## a Ga vacancy near the interface of SiO2 on GaN(1-100), 1.5 Å into the GaN from interface 2, at a site bonded to 4 N
HSE06 results
remark: one site in one model; the defect moves or rebonds away from this site; this method missed its lab check
isotropic N-14 hyperfine coupling of the atom with the most spin (charge state +4): 31.5 MHz

## single oxygen vacancy with an added NH unit near the amorphous SiO<sub>2</sub>/amorphous InGaZnO<sub>4</sub> heterointerface, a-InGaZnO<sub>4</sub> side of interface 1, d = 2.2 Å
HSE06 results
remark: one site in one model; the passivant doesn't stay bonded at the defect; the defect moves or rebonds away from this site; this method missed its lab check
isotropic N-14 hyperfine coupling of the atom with the most spin (charge state +4): 24.3 MHz